First-principles data

Task: estimate the rVV10 result for Sr2AgZn in Amm2 (remark: doubtful: it includes the strain energy of another functional's geometry).
Answer: E_f -0.30 eV/atom

Task: estimate the HSE result for NaMg2Cd2P3 in R-3m.
Answer: E_f -0.50 eV/atom

Q: What does GGA-PBEsol give for Co2Al3 in P-3m1?
A: The E_f is -0.45 eV/atom.

Q: What does revTPSS give for Li3MoO3F3 in R3 (remark: doubtful: it includes the strain energy of another functional's geometry)?
A: The E_f is -2.48 eV/atom.

Q: What does SG4 give for ordered K0.5Li2.5Bi in P3m1?
A: The E_f is -0.45 eV/atom.

Task: estimate the r2SCAN+rVV10 result for Pb4HgSe2Te3 in R3m.
Answer: E_f -0.45 eV/atom

Task: estimate the r²SCAN result for Na2MnSnBr6 in R3.
Answer: E_f -1.42 eV/atom

Task: estimate the r²SCAN result for RuSi2 in P4/mmm.
Answer: E_f -0.41 eV/atom
Experimentally, RuSi2 (phase not stated) has a formation enthalpy of -16 kcal/mol, or -0.231 eV/atom (298 K).

Task: estimate the TM result for BaCaAuAs in F-43m.
Answer: E_f -0.87 eV/atom

Q: What does r2SCAN+SOC give for Ag10InSn in C2/m?
A: The E_f is 0.00 eV/atom.

Task: estimate the r2SCAN+rVV10 result for C2BiSbO6 in R3m.
Answer: E_f -1.30 eV/atom

Q: What does r2SCAN+D3(BJ)-ATM give for CuCdAlTe3 in Cm?
A: The E_f is -0.43 eV/atom.